Computed values

| Compound | Space group | System | Functional | Substitution energy [eV] |
|---|---|---|---|---|
| LaPt4Si4Th | C2/m | Ga substituting for Si (Ga_Si) (site 2 of 2), 1 in 12 | PET-OMat-S (machine-learned potential) | 0.3 |
| In3GaAl4P8 | P3m1 | B substituting for Al (site 2 of 4), 1 in 12 | HSE06 | 2.4 |